Calculated properties

formula, space group, system, theory, remark, result, experiment
Ti3Cu4SiGe, P-6, -, OFR2, -, density of states within about 0.4 eV of the Fermi level 0.523 states/eV per atom, -
silver bismuth selenide Ag₃BiSe₄, "Pmn2₁, No. 31", -, GGA-PBEsol, -, density of states within about 0.4 eV of the Fermi level 0.624 states/eV per atom; energy relative to the Pc structure -10.41 meV/atom, -
titanium nickel sulfide Ti₆NiS₂, "P6̄2m, No. 189", -, vdW-DF, -, density of states within about 0.2 eV of the Fermi level 0.561 states/eV per atom, -
Ca2MgNi4Sn3, P-4m2, -, GGA-PBEsol, -, volume 19 Å³ per atom, -
Ag₂MgBaAs₂O₈, "P3̄, No. 147", -, HSE, -, volume 14 Å³ per atom, -
lutetium scandate, "R3m, No. 160", -, SevenNet-l3i5+D3(BJ) (machine-learned potential), -, volume 13 Å³ per atom, -
InAl5PSb5, P3m1, -, GGA-PBEsol, without LO-TO splitting, highest zone-center phonon 414 cm⁻¹, -
open-framework Si (Si24), Cmcm, -, GGA-PBEsol, -, hole mass (harmonic mean over directions) 0.294 m_e, Si (Fd-3m): hole mass 0.55 m_e (averaged mass)
TiCo2IrSi5, P3m1, +1% biaxial strain in the (0001) plane, r²SCAN, -, lattice constant a 3.905 Å; lattice constant c 9.610 Å; density 6.520 g/cm³; mean distance to the nearest neighbour 2.335 Å; shortest distance from Ti to its first shell of neighbours 2.401 Å; longest distance from Ti to its first shell of neighbours 2.758 Å, -
kyanite (Al2SiO5), P-1, "+2% biaxial strain in the (001) plane, other dimensions held", r²SCAN, -, mean distance to the nearest neighbour 1.725 Å, -
Y₅As₄Te, "Immm, No. 71", using the Sc₅As₄Te cell parameters, vdW-DF, -, calculated band gap 0.0 eV, -
ZrCoZn5, P4/mmm, -, HSE, -, density of states within about 0.2 eV of the Fermi level 0.301 states/eV per atom, -